Computed values

DFT (LDA) predicts that WMoIrCo2Cu3 (space group Pm) (remark: doubtful: it includes the strain energy of another functional's geometry) has an E_mix (ref. WMoIrCo₅ and WMoIrCu₅, both Amm2) of 40.89 meV per atom.